DFT results

corundum-type Rh₂O₃; DFT (r2SCAN); shear modulus 112 GPa; Young's modulus 293 GPa
Rh₄PdCu₄Zn₇Ge₂ (space group No. 123); DFT (r2SCAN); density 9.65 g/cm³; energy above competing phases 53 meV/atom; cohesive energy 3.63 eV/atom; states at Fermi level 0.28 per eV per atom
BiSb₃S₆ (space group No. 11); hybrid DFT (HSE06); calculated least direct gap 1.63 eV
Si2Se3S (space group C2); r2SCAN+rVV10; volume 24.6 Å³ per atom